| crystal | symmetry | theory | result |
|---|---|---|---|
| triclinic BeGa₃AsTe₄ | P1 | r2SCAN meta-GGA | volume per atom 27.5 Å^3/atom |
| tetragonal YCrFeSi₂ | P4/nmm | r2SCAN meta-GGA | mass per unit volume 5.15 g/cc; cohesion energy 4.87 eV/atom; total DOS at the Fermi energy 0.32 per eV per atom |